First-principles data

Q: What does HSEsol give for tetragonal PbTa2 (I4/mmm, tetragonal)?
A: The lowest optical phonon at the zone centre (negative if imaginary) is 126.9 cm⁻¹.

Task: estimate the rVV10 result for monoclinic Br2ClSi (C2/m, monoclinic) (at 0.5 GPa) (remark: without LO-TO splitting).
Answer: top optical phonon 561 cm-1

Task: estimate the PBEsol result for tetragonal CdMg4O5 (I4/m, tetragonal).
Answer: volume 10.2 Å³/atom

Q: What does r2SCAN give for rhombohedral Br2CaCd (R-3m, rhombohedral)?
A: The energy of formation is -1.60 eV/atom.